Simulation summary

- an O vacancy with added 2 H near the interface of GeO2 on Ge(001), 0.4 Å into the amorphous GeO2 from interface 1: HSE (remark: one site in one model; not checked against measurements) binding energy (positive if bound) relative to 2 separate atoms of interstitial H 5.0 Å into the amorphous GeO2 (Fermi level at the VBM of Ge) 0.65 eV, binding energy (positive if bound) relative to 2 separate atoms of interstitial H 5.0 Å into the amorphous GeO2 (Fermi level at mid-gap of Ge) 1.31 eV, binding energy (positive if bound) relative to 2 separate atoms of interstitial H 5.0 Å into the amorphous GeO2 (Fermi level at the CBM of Ge) 0.96 eV